Calculated properties

TiCrAs (space group P-62m), (10-10) surface, film 5.7 angstroms in thickness by CHGNet 0.3.0 (machine-learned potential) => surface energy 1.10 J/m2
Y3Ge2 (space group P4/mbm), (100) surface, film 11.3 angstroms in thickness by HISS (remark: doubtful: it includes the strain energy of another functional's geometry) => surface energy 1.32 J/m2
HgZnTe2 (space group Pmn2_1), (100) surface, film 6.6 angstroms in thickness by DFT-LDA (remark: doubtful: it includes the strain energy of another functional's geometry) => surface energy 0.33 J/m2
Sc3SiSe2 (space group Immm), (001) surface, film 11.5 angstroms in thickness by PET-OMat-S (machine-learned potential) => surface energy 0.71 J/m2
Al2GaPAs2 (space group Imm2), (010) surface, film 5.9 angstroms in thickness by DFT-LDA (remark: doubtful: it includes the strain energy of another functional's geometry) => surface energy 0.99 J/m2
CrCo5 (space group Cm), (010) surface, film 6.2 angstroms in thickness by DFT (r2SCAN) (remark: doubtful: the cells may be in different spin or electronic states, so their differences needn't come from the stated change) => surface energy 2.50 J/m2
Ba2Ag3In6 (space group P-62m), (10-10) surface, film 7.4 angstroms in thickness by HISS (remark: doubtful: it includes the strain energy of another functional's geometry) => surface energy 0.65 J/m2
MnAu2Zn (space group Fm-3m), (110) surface, film 4.4 angstroms in thickness by DFT (r2SCAN) => surface energy 0.98 J/m2
tetragonal MgF2, (110) surface, film 13.1 angstroms in thickness by HISS (remark: doubtful: it includes the strain energy of another functional's geometry) => surface energy 0.68 J/m2
HfB (space group Cmcm), (001) surface, 9.6 Å film by optB86b-vdW (remark: doubtful: it includes the strain energy of another functional's geometry) => surface energy 3.07 J/m2
Hg2Zn3Se3Te2 (space group R3m), (11-20) surface, film 6.3 angstroms in thickness by DFT (r2SCAN) => surface energy 0.24 J/m2
Ti8Nb (space group I4/mmm), (001) surface, film 6.0 angstroms in thickness by DFT (PBEsol) => surface energy 1.82 J/m2
HgZnS2 (space group Pna2_1), (010) surface, film 11.9 angstroms in thickness by HISS (remark: doubtful: it includes the strain energy of another functional's geometry) => surface energy 0.33 J/m2
Mg3RhPt2In3 (space group P-62m), (10-10) surface, film 13.3 angstroms in thickness by PET-OMat-S (machine-learned potential) => surface energy 0.96 J/m2
CaCu2As2 (space group P4/nmm), (100) surface, film 6.2 angstroms in thickness by DFT (PBEsol) => surface energy 0.86 J/m2
Cr2MoVN4 (space group P-6m2), (11-20) surface, film 4.1 angstroms in thickness by DFT (PBEsol) (remark: doubtful) => surface energy 2.89 J/m2